Calculated properties

[r2SCAN+D3(BJ)] Ce6Ge3Br4Cl2 [C2/m]: net magnetization = 0.40 μB/atom
[HSE06 hybrid DFT] MnCoSe2 [P-4m2], free-standing 2D crystal, 2L (remark: doubtful): net magnetization = 0.50 μB/atom
[HSE06 hybrid DFT] VGe2O6 [C2/c], (001) slab, film 10.4 angstroms in thickness: net magnetization = 0.11 μB/atom
[optB88-vdW] gamma′-Ni3Al: net magnetization = 0.17 μB/atom [expt.: saturation moment per atom 0.0563 μB (magnetization measurement)]
[mBEEF] Li2UN2 [P-3m1]: net magnetization = 0.40 μB/atom
[HSE06 hybrid DFT] BaSrLa2CoTe2O12 [R3]: net magnetization = 0.16 μB/atom
[HSE06 hybrid DFT] SmTlSe2 [R-3m]: net magnetization = 1.30 μB/atom
[DFT-LDA] CeAl2Ge2 [P-3m1], (10-11) slab, film 9.7 angstroms in thickness: net magnetization = 0.17 μB/atom